Simulation summary

Q: What does DFT (r2SCAN) give for a Ga atom (bonded to 4 O; to 5 O without the defect; 2.28 Å from the defect) at an O vacancy holding two H (charge +2; as one H on metal and a hydroxyl; the missing O was bonded to 3 Ga; nearest metals Ga at 1.8 Å, Ga at 1.9 Å, Ga at 2.3 Å, Ga at 3.0 Å and Ga at 3.7 Å) in amorphous Ga2O3 (remark: not checked against measurements; a learned potential made the glass; without the cell's charged background, about 0.2 eV higher per unit of positive charge; with the core hole its sign may differ)?
A: The Ga 1s binding energy shift in the initial-state approximation, relative to the Ga mean in the pristine film is 0.55 eV and the change in the atom's initial-state Ga 1s binding energy on introducing the defect is 0.69 eV.

Task: estimate the DFT (r2SCAN) result for a Ga atom (bonded to 4 O; 2.95 Å from the defect) at an O vacancy holding two H (charge +2; as one H on metal and a hydroxyl; the missing O was bonded to 3 Ga; nearest metals Ga at 2.0 Å, Ga at 2.1 Å, Ga at 2.3 Å, Ga at 2.8 Å and Ga at 3.1 Å) in amorphous In-Ga oxide (In:Ga = 1:2) (remark: not checked against measurements; a learned potential made the glass; without the cell's charged background, about 0.2 eV higher per unit of positive charge; with the core hole its sign may differ).
Answer: Ga 1s binding energy shift in the initial-state approximation, relative to the Ga mean in the pristine film 0.28 eV and change in the atom's initial-state Ga 1s binding energy on introducing the defect 0.18 eV

Q: What does DFT (r2SCAN) give for a Ga atom (bonded to 4 O; 2.68 Å from the defect) at interstitial H (charge -1; as H on metal; nearest metals In at 1.8 Å, In at 2.1 Å, Ga at 2.7 Å, Ga at 2.8 Å and In at 3.2 Å) in amorphous 2:3:1 indium-gallium-zinc oxide (remark: not checked against measurements; a learned potential made the glass; the structure isn't a minimum in HSE06; usually not the lowest form at this charge; includes a lasting rearrangement of the glass; without the cell's charged background, about 0.2 eV higher per unit of positive charge; with the core hole its sign may differ)?
A: The Ga 1s binding energy shift in the initial-state approximation, relative to the Ga mean in the pristine film is -0.15 eV and the change in the atom's initial-state Ga 1s binding energy on introducing the defect is -0.15 eV.

Task: estimate the DFT (r2SCAN) result for a Ga atom (with a share of the trapped electrons; neighbours O at 1.85, 1.89 and 2.01 Å; nearest metal Ga at 2.41 Å; 2.44 Å from the defect) at interstitial H (charge -1; as a hydroxyl; nearest metals Ga at 2.4 Å, Ga at 2.5 Å, Ga at 2.6 Å, Ga at 3.1 Å and Ga at 3.2 Å) in amorphous gallium-zinc oxide (5:1 Ga:Zn) (remark: not checked against measurements; a learned potential made the glass; metals trap two of the electrons; includes a lasting rearrangement of the glass; without the cell's charged background, about 0.2 eV higher per unit of positive charge; with the core hole its sign may differ).
Answer: Ga 1s binding energy shift in the initial-state approximation, relative to the Ga mean in the pristine film 0.08 eV and change in the atom's initial-state Ga 1s binding energy on introducing the defect -0.28 eV

Q: What does DFT (r2SCAN) give for a Ga atom (bonded to 5 O; 3.92 Å from the defect) at an O vacancy (charge 0; the missing O was bonded to 2 Ga; nearest metals Ga at 1.7 Å, Ga at 1.7 Å, Zn at 2.7 Å, Ga at 2.9 Å and Zn at 3.1 Å) in amorphous 1:4:1 indium-gallium-zinc oxide (remark: not checked against measurements; a learned potential made the glass; with the core hole its sign may differ)?
A: The Ga 1s binding energy shift in the initial-state approximation, relative to the Ga mean in the pristine film is -0.02 eV and the change in the atom's initial-state Ga 1s binding energy on introducing the defect is 0.11 eV.